Simulation summary

At the SevenNet-0+D3(BJ) (machine-learned potential) level, β-tellurium dioxide in No. 61 shows a ΔE_f of -1.13 eV/atom. Measurements on it find a formation enthalpy of -77.1 kcal/mol (tellurite).
According to DFT-r2SCAN, As substituting for Si in BaSi2 in P6/mmm (1 in 24) has a near-Fermi-level density of states (DOS, window half-width ≈ 0.4 eV) of 0.490 states/eV per atom.
According to PBE+D3(BJ), arsenic substituting for tellurium in ordered PtS0.5SeTe0.5 in No. 6 (25% As) has an a of 4.879 Å, a b lattice parameter of 3.774 Å, a c of 6.539 Å, a mean dopant–neighbour distance over the 3 closest atoms of 2.537 Å and a ΔV_atom/V_atom of -1.994 %.
At the DFT-r2SCAN level, the neutral molybdenum vacancy in Mo3KSe3 in No. 176 (28-atom cell) shows a calculated widest DOS gap near the Fermi level E_F of 0.253 eV and a calculated E_gap (HOMO-LUMO) of 0.000 eV.